{"compound": "BiCd2O2(AsO4)", "space_group": "Cmc21", "method": "HSE06", "calculated smallest direct gap [eV]": 3.73, "calculated energy gap including spin-orbit interaction [eV]": 3.69}
{"compound": "MgZnSi2As4", "space_group": "I-4", "method": "HSEsol", "calculated smallest direct gap [eV]": 1.70, "calculated energy gap including spin-orbit interaction [eV]": 1.64, "density ρ [g/cm^3]": 4.19, "decomposition energy ΔEd (compound minus competing phases) [meV atom⁻¹]": 14}
{"compound": "Cd2ZnTe3", "space_group": "Cc", "method": "HSE06", "calculated smallest direct gap [eV]": 1.69, "calculated energy gap including spin-orbit interaction [eV]": 1.39}
{"compound": "potassium indium telluride KInTe2", "space_group": "I4/mcm", "method": "r2SCANh", "calculated smallest direct gap [eV]": 2.12, "calculated energy gap including spin-orbit interaction [eV]": 1.73, "density ρ [g/cm^3]": 4.84, "decomposition energy ΔEd (compound minus competing phases) [meV atom⁻¹]": -76}
{"compound": "scheelite strontium tungstate", "method": "HSE06", "calculated smallest direct gap [eV]": 6.06, "calculated energy gap including spin-orbit interaction [eV]": 6.02}
{"compound": "calcium lead sulfide Ca3PbS4", "space_group": "Pmmm", "method": "HSE06", "calculated smallest direct gap [eV]": 2.81, "calculated energy gap including spin-orbit interaction [eV]": 2.05}
{"compound": "AgHg2BS4", "space_group": "Pmn21", "method": "HSE06", "calculated smallest direct gap [eV]": 1.66, "calculated energy gap including spin-orbit interaction [eV]": 1.65, "density ρ [g/cm^3]": 6.45, "decomposition energy ΔEd (compound minus competing phases) [meV atom⁻¹]": 24}
{"compound": "sulvanite-type Cu3NbTe4", "method": "HSE06", "calculated smallest direct gap [eV]": 2.04, "calculated energy gap including spin-orbit interaction [eV]": 1.47}
{"compound": "SrLa4ON4", "space_group": "I4/mmm", "method": "HSE06", "calculated smallest direct gap [eV]": 1.04, "calculated energy gap including spin-orbit interaction [eV]": 0.85}
{"compound": "dysprosium silver antimonide Dy3Ag3Sb4", "space_group": "I-43d", "method": "HSE06", "remark": "4f levels left out", "calculated smallest direct gap [eV]": 1.08}
{"compound": "Sr2MgTeO6", "space_group": "C2/m", "method": "HSE06", "calculated smallest direct gap [eV]": 4.71, "calculated energy gap including spin-orbit interaction [eV]": 4.71}
{"compound": "Zn4O(AsO4)2", "space_group": "P21/c", "method": "HSE06", "calculated smallest direct gap [eV]": 3.81}